Calculated properties

Pb$_{5}$I$_{2}$F$_{8}$ (space group R3m, no. 160) was studied in HSE, where its computed band gap equals 3.72 eV.